{"compound": "reaction Co(Me-amd)2* → Co(Me-amd)* + Me-amd* on Si-terminated CoSi2(111) precovered with 2.0 Me-amd per nm²", "system": "1.49 nm² cell, Me-amd: N,N'-dimethylacetamidinate", "method": "rev-vdW-DF2", "remark": "this method missed its lab check on clean surfaces' barriers; the layer rearranges into a higher form than its reference, and a lower one may exist; no saddle was found on the path", "activation energy along the proposed path, from the adsorbed reactant [eV]": 0.07, "highest energy on the proposed pathway, relative to the vapor-phase reactant [eV]": -2.38}
{"compound": "reaction Al(CH₃CH(CH₂)CH₃)3* → Al(CH₃CH(CH₂)CH₃)2* + CH₃CH(CH₂)CH₃* on Al/Ni-terminated NiAl(110) precovered with 7.3 CO per nm²", "system": "1.64 nm² cell", "method": "rev-vdW-DF2", "remark": "this method missed its lab check on clean surfaces' barriers; it may split as it lands; the barrier may be far too high, as the top wasn't joined to the reactant; no saddle, as the path falls straight to the products", "activation energy along the proposed path, from the adsorbed reactant [eV]": 0.70}